compound  space group  case  theory  remark  result
mixed NH2/NH3-terminated AlN(0001), 3:1 NH2:NH3 over the top Al atoms  -  one impact of a neutral 25 eV Ar atom, impact along the surface normal, b = 0.88 Å relative to H 0.5 Å above the top and b = 0.77 Å relative to H 0.3 Å above the top, slab at 0 K, depths from the host's highest atom, sign negative above it  r2SCAN molecular dynamics  the total energy wasn't well conserved; one trajectory, not a mean  potential energy change ΔV at 276.6 fs along the trajectory 8.35 eV
CuAu-type In0.5Ga0.5As  -  (H_i + Si_In) complex, In and Ga in alternate (001) planes (the real alloy is mostly random), charge 0, atom: Si with 1 H at 1.52 Å and 4 As at 2.39 to 2.91 Å, part of the defect  r2SCAN ΔSCF  such values missed their lab check; one k-point can split like atoms by about 0.3 eV; the frozen core may make Si's shifts 10 to 20% too large  ΔEB(Si 2p) relative to Si_Ga (q = +1) -0.78 eV; initial-state Si 2p binding-energy shift with respect to the Si_Ga defect with charge +1 -0.85 eV; final-state component of the Si 2p CLS (vs. Si_Ga with q = +1) 0.07 eV
adsorbed F2 on the hydroxylated (001) surface of monoclinic HfO2, with 7.6 bridging OH groups per nm²  -  adsorbed as the whole molecule, 0.95 per square nanometre  r2SCAN+rVV10  at best metastable, as a reacted form is lower in r2SCAN+rVV10  surface distortion energy 0.02 eV; molecular deformation energy on adsorption 0.06 eV; interaction term of the adsorption energy, with adsorbate and surface in their deformed geometries -0.30 eV; Ec^nl contribution to E_ads -0.07 eV; zero-point energy change upon adsorption (ΔZPE) 0.01 eV; highest normal-mode wavenumber of the adsorbate in the harmonic approximation 762 cm^-1
zinc-blende GaAs  F-43m  vacancy of As next to interstitial H, net spin 0 μB at charge +2 and 1 μB at charge +1, in a metastable form at charge +1  HISS  one charge is never the lowest (negative U); this method missed its lab check  double donor level (2+/+) above Ev 1.00 eV; double donor level (2+/+) below Ec 0.72 eV
bare Cu(111)  -  C atom (bonded to 2 H, N and C) of intact adsorbed (3-dimethylaminopropyl)dimethylindium, coverage 1.14 per nm²  RPBE ΔSCF on r2SCAN+rVV10 geometries  not checked against measurements; partly dissociated, with a bond stretched by over 18%; at best metastable, as a reacted form is lower  core-level C 1s binding-energy shift (relative to C bonded to 2 H, N and C in gaseous InMe2(dmp), after adding the adsorbate-free surface's work function) -1.39 eV
non-crystalline Sc2O3  -  reaction Sc-O + HF → Sc-F + H-O of one molecule with one Sc-O bond, at one 2.06 Å bond picked for a low transition state, with the attacked Sc bonded to 6 O, and the leaving O to 4 Sc at angles of 98°, 103° and 145° to the bond, in the product  r2SCAN+rVV10  a learned potential made the glass; other bonds change too; the molecule falls apart with no barrier; the attacked bond doesn't fully break  net atomic charge on the attacked Sc (Bader) 2.11 e; net atomic charge of the leaving O from Bader analysis -1.34 e; net atomic charge of the molecule's F from Bader analysis -0.83 e; net Bader charge on the transferring H 0.59 e
vertically stacked bilayer of ZrSSe over ZrSe2 (ZrSSe ordered Se-Zr-S from below) in AbC BcA stacking  -  registry given bottom first, anions in caps, strained to a shared lattice constant a  r2SCAN+rVV10  not checked against measurements  absolute Γ-point VBM position (referenced to the vacuum above) -5.837 eV; contribution of layer 1 from the bottom to the valence band maximum 99 %; contribution of layer 2 from the bottom to the valence band maximum 1 %; conduction band minimum at M relative to the top vacuum level -5.184 eV; proportion of the conduction-band-edge state localised in layer 1 from the bottom 54 %; proportion of the conduction-band-edge state localised in layer 2 from the bottom 46 %
germanium telluride  R3m, #160  polar rhombohedral, pulled along [2-1-13], all other stress components relaxed to zero  DFT (r2SCAN)  this method missed its lab check; the functionals may not fail in the same way  ideal strength in tension (first peak of the true stress vs. strain curve) 1.33 GPa; ratio of theoretical strength to Young's modulus (σth/E) 0.047
reaction Al(iPr-amd)Cl* → AlCl* + iPr-amd* on Al/Cu-terminated θ-CuAl2(101)  -  iPr-amd: N,N'-diisopropylacetamidinate  rev-vdW-DF2  this method missed its lab check  Ea from the adsorbed reactant 1.37 eV
non-crystalline ZrSiO4  -  one Kr atom, most stable site in a single supercell, center 2.75 Å from the nearest unperturbed host atom, shortest guest–host distance d(Kr–O) = 2.93 Å  PBE0-D3(BJ) on r2SCAN+rVV10 geometries  not checked against measurements; a learned potential made the glass  dissolution energy (referenced to the free gas, negative if favorable) -0.02 eV
Al vacancy near the interface of SiO2 on the polar faces of Al0.25Ga0.75N  -  1.4 Å into the Al0.25Ga0.75N from interface 2, the N face, (000-1), of Al0.25Ga0.75N against SiO2, at a site bonded to 4 N, Fermi level at the VBM of Al0.25Ga0.75N, against fcc Al  hybrid DFT (HSE06)  one site in one model; the defect moves or rebonds away from this site; includes a wider rearrangement of the stack; a hybrid's energy for a metal is a doubtful reference; not checked against measurements  E_form(q = +4) 4.92 eV; E_form(q = +3) 4.63 eV; E_form(q = +1) 7.03 eV; E_form(q = 0) 8.90 eV
defective rutile TiO2 with 4 Ti substituted by V and 1 additional Ti atom removed in a cell of 16 formula units  -  most stable ordering identified (C2), optimized at zero stress, undistorted rutile axes labeled so that a ≤ b  r2SCAN+rVV10  this method missed its lab check; functionals disagree on how polar it is; the cell is polar, so this may be a frozen ferroelectric's response; undoped rutile TiO2 comes out much too soft  soft-mode wavenumber along a 59 cm^-1; frequency of the b-polarised soft phonon 59 cm^-1; soft-mode frequency along the c axis 92 cm^-1; fractional soft-mode contribution to ε_ion along a 0.25; soft-mode fraction of the ionic dielectric constant along b 0.25; fractional soft-mode contribution to ε_ion along c 0.11